Simulation summary

PBE+D3(BJ) run on Sb2S3 in Pnma, +0.75% uniaxial strain along [010] finished: E_strained − E_unstrained = 0.325 meV per atom, uniaxial stress (tension positive) = 0.591 GPa